Computed values

In3Al4As6Sb (Imm2) by PET-MAD-S 1.6 (machine-learned potential) → Debye characteristic temperature from elastic data 289.2 K
Cs2Ca2PAs (P4mm) by DFT (PBEsol) → Debye characteristic temperature from elastic data 185.9 K
In3Al3As4P2 (Cm) by PET-OMAD-S (machine-learned potential) → Debye characteristic temperature from elastic data 299.4 K
MgCdTe2 (P4/mmm) by DFT (PBEsol) → Debye characteristic temperature from elastic data 225.8 K
Ga2SeTe2 (Imm2) by DFT (PBEsol) → Debye characteristic temperature from elastic data 194.5 K
Ti3N2O (C2/m) by DFT (r2SCAN) → Debye characteristic temperature from elastic data 833.6 K
TaW2Ti4Cu2 (C2/m) by DFT (PBEsol) → Debye characteristic temperature from elastic data 285.9 K
Mg3Cd4Se7 (R3m) by DFT (PBEsol) → Debye characteristic temperature from elastic data 200.8 K
BaY2Se3 (P-3m1), P-3m1 order by SevenNet-0 (machine-learned potential) → Debye characteristic temperature from elastic data 208.7 K
VGe2 (I4/mmm) by PET-OMAD-S (machine-learned potential) → Debye characteristic temperature from elastic data 491.0 K
Ca2MgS3 (P-3m1) by WC → Debye characteristic temperature from elastic data 482.9 K
InGa4N2As3 (Imm2) by PET-OMat-S (machine-learned potential) → Debye characteristic temperature from elastic data 340.5 K
hafnium orthosilicate (Cmmm) by DFT (r2SCAN) → Debye characteristic temperature from elastic data 680.7 K
Li2MgZrSeS3 (Pm) by DFT (r2SCAN) → Debye characteristic temperature from elastic data 400.9 K
Sc4In3N7 (I4/mmm), I4/mmm order with 57% unlike pairs by PET-OMat-S+D3(BJ) (machine-learned potential) → Debye characteristic temperature from elastic data 639.3 K
Cd2HgZn2Te5 (R3m), R3m order with 30% unlike pairs by PET-OMat-S (machine-learned potential) → Debye characteristic temperature from elastic data 167.2 K
Zn4SSe2Te (I-42m) by DFT (PBEsol) → Debye characteristic temperature from elastic data 273.7 K
CuAl3P2Se2 (P-4m2) by DFT (r2SCAN) → Debye characteristic temperature from elastic data 398.1 K
Zr2VAl3 (R-3m), spins ferromagnetic by DFT (PBEsol) → Debye characteristic temperature from elastic data 522.6 K
TaZnAl2 (I4/mmm) by vdW-DF3-opt2 → Debye characteristic temperature from elastic data 438.3 K
Ca2LaPt2PdGe3 (Amm2) by DFT (r2SCAN) → Debye characteristic temperature from elastic data 257.2 K
L10 VRh by DFT (PBEsol) → Debye characteristic temperature from elastic data 471.9 K
Li2SrSe2 (P-3m1) by DFT (r2SCAN) → Debye characteristic temperature from elastic data 317.4 K
Na2ZnBr2I2 (P1) by DFT (r2SCAN) → Debye characteristic temperature from elastic data 84.21 K